DFT results

Within r2SCAN+rVV10, a surface Ir atom (bonded to H, O and 9 Ir; 1.2 Å below the adsorbate-free surface's top heavy atom) beside reacted B2H6 (split into B2H4 (on Ir and O) and 2 × H (on Ir)) on (2×2) phase of fcc-site O on Ir(111) at 1/4 ML coverage (coverage 0.98 per nm²) (remark: other products may be lower) is found to have a bond length Ir-H of 1.80 Å, a bond length Ir-O of 2.06 Å, a shortest bond length Ir-Ir of 2.65 Å and a longest bond length Ir-Ir of 2.81 Å.